| compound | case | theory | remark | ¹⁷O isotropic hyperfine coupling constant [MHz] | smallest-magnitude principal value of the ¹⁷O hyperfine tensor [MHz] | intermediate-magnitude principal value of the ¹⁷O hyperfine tensor [MHz] | ¹⁷O hyperfine principal value (largest in magnitude) [MHz] |
|---|---|---|---|---|---|---|---|
| amorphous GaZnO_x (Ga/Zn = 1/1) | O atom (neighbours Ga at 1.85 Å (which has 4 O), Zn at 1.87 Å (3 O), Zn at 1.95 Å (4 O); 3.61 Å from the defect) at an O vacancy holding one H (charge 0; as H on metal; the missing O was bonded to 2 Ga and 2 Zn; nearest metals Ga at 1.7 Å, Ga at 1.9 Å, Zn at 2.2 Å, Zn at 2.4 Å and Zn at 3.5 Å) | HSE06 on r2SCAN geometries | not checked against measurements; a learned potential made the glass; this form is never the stable one in HSE06 | -59.6 | -48.5 | -48.7 | -81.5 |